r2SCAN+D3(BJ) gives a sheet of Sb6Se2Te7 in C2/m (2 layers) a cleavage energy of 0.3 J/m2.
rev-vdW-DF2 gives a sheet of PbSn2O3 in Pmmn (2 layers) a cleavage energy of 0.4 J/m2.